Simulation summary

| formula | space group | theory | result |
|---|---|---|---|
| Nb4CoSi | P4/mcc | DFT (PBEsol) | ρ 8.14 g cm⁻³; energy above the lowest-energy combination of other phases 28 meV/atom; DOS at the Fermi level 0.95 per eV per atom |
| orthorhombic Hg7Cd24WTe32 | P222, no. 16 | r2SCAN+rVV10 | ρ 6.29 g cm⁻³; energy above the lowest-energy combination of other phases 63 meV/atom; cohesion energy 2.33 eV/atom; DOS at the Fermi level 0.02 per eV per atom |
| tetragonal MgGa2SiN4 | I-42m, no. 121 | DFT (r2SCAN) | ρ 4.70 g cm⁻³; energy above the lowest-energy combination of other phases 29 meV/atom; cohesion energy 4.88 eV/atom |
| Lu17Al6MoO36 | P1 | DFT (r2SCAN) | ρ 8.58 g cm⁻³; energy above the lowest-energy combination of other phases 54 meV/atom; cohesion energy 6.99 eV/atom |
| monoclinic Ag2NiGeO4 | P2/m, no. 10 | r2SCAN+U | ρ 7.19 g cm⁻³; energy above the lowest-energy combination of other phases -37 meV/atom |
| orthorhombic CaPtAl | Pnma, no. 62 | DFT (r2SCAN) | ρ 7.31 g cm⁻³; energy above the lowest-energy combination of other phases -17 meV/atom; cohesion energy 4.82 eV/atom; DOS at the Fermi level 0.42 per eV per atom |
| tetragonal La5SbTe4 | I4/mmm, no. 139 | r2SCAN+rVV10 | ρ 6.49 g cm⁻³; energy above the lowest-energy combination of other phases 6 meV/atom; cohesion energy 5.19 eV/atom; DOS at the Fermi level 0.62 per eV per atom |
| antiperovskite Tb3AlC | - | DFT (r2SCAN) | ρ 7.26 g cm⁻³; energy above the lowest-energy combination of other phases -59 meV/atom; DOS at the Fermi level 0.15 per eV per atom |